Simulation summary

Crystal & System & Functional & Remark & Result \\
\hline
amorphous Ga-Zn oxide (Ga:Zn = 1:5) & Zn atom (bonded to 4 O; 3.42 Å from the defect) at an O vacancy holding two H (charge +2; as one H on metal and a hydroxyl; the missing O was bonded to 2 Ga and 1 Zn; nearest metals Ga at 1.7 Å, Zn at 2.0 Å, Ga at 2.9 Å, Zn at 3.0 Å and Ga at 3.3 Å) & r2SCAN meta-GGA & such values missed their lab check; a learned potential made the glass; the sign means little, as η is near 1 & ⁶⁷Zn C_Q 21.3 MHz; quadrupole asymmetry parameter η 0.92 \\
amorphous In-Ga-Zn-O (In:Ga:Zn = 2:1:3) & Zn atom (bonded to 4 O; 3.13 Å from the defect) at an O vacancy (charge +2; the missing O was bonded to 2 In and 1 Zn; nearest metals Zn at 2.1 Å, In at 2.4 Å, In at 2.8 Å, Zn at 3.1 Å and Zn at 3.1 Å) & LAK on r2SCAN geometries & such values missed their lab check; a learned potential made the glass; includes a lasting rearrangement of the glass & ⁶⁷Zn C_Q 18.6 MHz \\